Simulation summary

Task: estimate the DFT (PBEsol) result for cubic Be2 Cu1 Ir1 in No. 225.
Answer: crystallographic density Dx 11.25 g/cm3 and electronic DOS g(EF) 0.29 per eV per atom

Q: What does r²SCAN+rVV10 give for orthorhombic C1 Pa2 S3 in No. 72?
A: The crystallographic density Dx is 8.01 g/cm3, the signed distance to the hull of all other phases (positive above) is 91 meV per atom and the cohesive energy per atom is 6.62 eV per atom.

Q: What does DFT (r2SCAN) give for NiH in Fm-3m?
A: The crystallographic density Dx is 7.96 g/cm3, the cohesive energy per atom is 3.50 eV per atom and the electronic DOS g(EF) is 0.37 per eV per atom.

Q: What does r²SCAN+rVV10 give for trigonal Ba1 S2 Sn2 in No. 164?
A: The crystallographic density Dx is 4.24 g/cm3, the signed distance to the hull of all other phases (positive above) is 97 meV per atom, the cohesive energy per atom is 4.19 eV per atom and the electronic DOS g(EF) is 0.02 per eV per atom.

Task: estimate the DFT (r2SCAN) result for half-Heusler LiZnN.
Answer: crystallographic density Dx 4.98 g/cm3 and cohesive energy per atom 3.00 eV per atom
Measurements on it find a density of 4.61 g/cm³ (antifluorite type).

Task: estimate the DFT (r2SCAN) result for rhombohedral Cs1 Hg1 O2 Pd3 in No. 166.
Answer: crystallographic density Dx 6.57 g/cm3, signed distance to the hull of all other phases (positive above) 122 meV per atom, cohesive energy per atom 3.29 eV per atom and electronic DOS g(EF) 0.28 per eV per atom

Q: What does r²SCAN+rVV10 give for rhombohedral Cd1 Na4 Sb2 in No. 166?
A: The crystallographic density Dx is 3.19 g/cm3, the signed distance to the hull of all other phases (positive above) is 65 meV per atom and the cohesive energy per atom is 2.07 eV per atom.

Task: estimate the r²SCAN+rVV10 result for cubic As1 Br12 Ga4 Rb3 in No. 197.
Answer: crystallographic density Dx 4.08 g/cm3 and cohesive energy per atom 3.03 eV per atom

Task: estimate the DFT (r2SCAN) result for tetragonal Cd4 I1 P5 in No. 82.
Answer: crystallographic density Dx 4.85 g/cm3, signed distance to the hull of all other phases (positive above) 62 meV per atom and cohesive energy per atom 2.47 eV per atom

Q: What does DFT (r2SCAN) give for ScAuAl in P-62m?
A: The crystallographic density Dx is 8.10 g/cm3, the signed distance to the hull of all other phases (positive above) is -94 meV per atom, the cohesive energy per atom is 4.49 eV per atom and the electronic DOS g(EF) is 0.31 per eV per atom.

Task: estimate the DFT (r2SCAN) result for orthorhombic Ag1 Al1 O2 in No. 33.
Answer: crystallographic density Dx 5.44 g/cm3, signed distance to the hull of all other phases (positive above) 83 meV per atom and cohesive energy per atom 5.14 eV per atom

Q: What does DFT (r2SCAN) give for Sc2Be3P4 in P63mc?
A: The crystallographic density Dx is 2.85 g/cm3, the cohesive energy per atom is 4.59 eV per atom and the electronic DOS g(EF) is 0.141 per eV per atom.